BEEF-vdW on rev-vdW-DF2 geometries gives an ordered monolayer of the thiol C6HF5S (R-SH → RS* + ½ H2, R = pentafluorophenyl) on clean Cu(111) (3.64 molecules per nm², 2 per cell) (remark: not checked against measurements) a work function of the uncoated surface of 5.00 eV.